DFT results

When SiH2I2 on anatase TiO2(101) after fluorination to 5.2 terminal and 5.2 bridging F per nm² (0.86 intact molecules per nm²) is calculated with r2SCAN+rVV10 (remark: at best metastable, as a reacted form is lower in r2SCAN+rVV10), the minimum nonbonded I(ads)···Ti(surf) distance is 4.45 angstrom, the largest-magnitude change in I-Si bond length on adsorption (signed) is 0.005 angstrom and the largest-magnitude change in Si-H bond length on adsorption (signed) is 0.001 angstrom.